CSi15 (space group Amm2, orthorhombic) | GFN1-xTB (tight binding) (remark: doubtful: the gap is so narrow that the bands may be crossed or inverted) | calculated band gap 0.1 eV
Sn3Si4Ge7 (space group R3m), +1.5% biaxial strain in the (0001) plane, other dimensions held | PBE | calculated band gap 0.0 eV